Calculated properties

When a neutral Ta-on-Ru antisite (Ta(Ru)) in Ta₂RuAl₃ [P6₃/mmc, No. 194] (36-atom cell, from the pure elements) is calculated with MS1 (remark: doubtful: it includes the strain energy of another functional's geometry), the defect formation energy is 2.2 eV.
When a neutral Ga-on-As antisite (Ga(As)) (site 1 of 6) in In₆GaPAs₆ [R3m, No. 160] (42-atom cell, from the pure elements) is calculated with DFT (r2SCAN), the defect formation energy is 2.1 eV.
When a neutral Li interstitial in Ba2SrB2O6 [C2/m] (33-atom cell, from the pure elements) is calculated with optB88-vdW (remark: doubtful: it includes the strain energy of another functional's geometry), the defect formation energy is 1.5 eV.
When a neutral Rb-on-K antisite in IrK2RbH6 [Fm-3m, cubic] (30-atom cell, μ_i = μ_i(pure element)) is calculated with MACE-MPA-0 (machine-learned potential), the defect formation energy is 0.0 eV.
We ran r2SCAN+rVV10 on a neutral Co vacancy in CoGa5 [I4/mcm] (24-atom cell, Co-rich) and found that its defect formation energy is 1.6 eV.
When a neutral Ta vacancy defect (Vac(Ta)) (site 1 of 3) in a sheet of Ta₃WSe₈ (36-atom cell, from the pure elements) is calculated with DFT (PBEsol), the defect formation energy is 4.9 eV.
We ran DFT (PBEsol) on a neutral Sn vacancy defect (Vac(Sn)) (site 2 of 2) in Sn₃Si₃N₈ [C2, No. 5] (28-atom cell, from the pure elements) and found that its defect formation energy is 7.9 eV.
We ran optB88-vdW on a neutral Pd interstitial in Pd2O3 [Cmmm] (30-atom cell, Pd-rich) (remark: doubtful: it includes the strain energy of another functional's geometry) and found that its defect formation energy is 3.2 eV.